Computed values

GaO (Imm2) by DD-r²SCANH with spin-orbit coupling → calculated band gap 3.82 eV
scheelite O4SrW (I41/a) by DFT (r2SCAN) → calculated band gap 4.97 eV